Simulation summary

BiSbTe3 (space group P2/m, #10), Mn at an interstitial site, alloy with an ordered atomic arrangement / HSE06 (remark: this charge state isn't settled) / r_min(Mn–Te), charge state q = +2 2.89 Å